Q: What does DFT-PBEsol give for Hf2SnSiO8 [Cmm2]?
A: The m_e* is 0.46 m0.

Task: estimate the DFT (r2SCAN) result for calcium pyroantimonate [C2/m].
Answer: m_e* 0.49 m0

Q: What does DFT (r2SCAN) give for MgZnI2 [P63/mmc]?
A: The m_e* is 0.47 m0.

Task: estimate the DFT (r2SCAN) result for LaAlSeS [Pm].
Answer: m_e* 0.57 m0